Calculated properties

La2Y2In2O in I4/mmm, tetragonal / SevenNet-l3i5 (machine-learned potential) / incompressibility: 64 GPa
MnIr7 in I4/mmm / SevenNet-l3i5 (machine-learned potential) / incompressibility: 334 GPa
ordered Cd0.6Zn0.4S in I-4m2, tetragonal / PET-OMAD-S (machine-learned potential) / incompressibility: 66 GPa
HfTi2V2N5 in R3m, rhombohedral / SevenNet-l3i5 (machine-learned potential) / incompressibility: 285 GPa
Cd2ScPd3 in P4/mmm, on the lattice of Mg2ScPd3 / r²SCAN / incompressibility: 153 GPa
NbSb in P213, cubic / HSE06 / incompressibility: 153 GPa
Mg2Ta2O7 in C2/m, monoclinic / SevenNet-0 (machine-learned potential) / incompressibility: 99 GPa
AmAs in R-3m / PBEsol (remark: not the ground state) / incompressibility: 68 GPa
V2PdAu in P4/mmm, tetragonal / PBEsol / incompressibility: 215 GPa
Ta2InSe2S2 in Cc, Cc order with 71% unlike pairs / PET-OMat-S (machine-learned potential) / incompressibility: 27 GPa
MnFe3Se4 in P-42m / SevenNet-0 (machine-learned potential) / incompressibility: 39 GPa
rock-salt NpN / MACE-MPA-0 (machine-learned potential) / incompressibility: 177 GPa
Hf2IrSi2 in C2/m, monoclinic / MACE-MPA-0 (machine-learned potential) / incompressibility: 171 GPa
PbZnSSe in R-3m / PET-MAD-S 1.6 (machine-learned potential) / incompressibility: 66 GPa
Sc4PtCu2Ga in R-3m, rhombohedral / PBEsol / incompressibility: 107 GPa
CaCdOS in P63mc / MACE-MPA-0 (machine-learned potential) / incompressibility: 68 GPa
V2RhAuNi8 in P-4m2, tetragonal / MACE-MPA-0 (machine-learned potential) / incompressibility: 221 GPa
SnNi3 in I4/mmm, tetragonal / PBEsol / incompressibility: 189 GPa
Rh2CoPb in I4/mmm, tetragonal / SevenNet-l3i5 (machine-learned potential) / incompressibility: 159 GPa
TaMnCoRh in I-4m2, tetragonal / PBEsol / incompressibility: 222 GPa
Sn7SSe4Te2 in R-3m, rhombohedral / MACE-MPA-0 (machine-learned potential) / incompressibility: 45 GPa
Pt3Ag2Cu2 in C2/m, monoclinic / PBEsol / incompressibility: 195 GPa
CrPt4Ni3 in I4/mmm, tetragonal / PET-OMat-S (machine-learned potential) / incompressibility: 211 GPa
YAgO2 in R-3m / SevenNet-l3i5 (machine-learned potential) / incompressibility: 106 GPa
CaPdAl2Ge in I4mm, tetragonal / SevenNet-0 (machine-learned potential) / incompressibility: 71 GPa
Cd3SnS3Se in P4/mmm, tetragonal / PBEsol / incompressibility: 75 GPa
CaH2Te2 in P-3m1, trigonal / LDA / incompressibility: 17 GPa
Pb5MgSeTe5 in P3m1, trigonal / GFN1-xTB (tight binding) / incompressibility: 76 GPa
BeCdSiO4 in I-4, tetragonal, on the lattice of BeCdGeO4 / PBEsol / incompressibility: 92 GPa
PbHgSe2 in P4/mmm, tetragonal / PET-OMat-S (machine-learned potential) / incompressibility: 47 GPa
Ta2Ge in I4/mmm, tetragonal, on the lattice of Ta2Sn / PBEsol / incompressibility: 119 GPa
Ag7Cu in Fm-3m / MACE-MPA-0 (machine-learned potential) / incompressibility: 87 GPa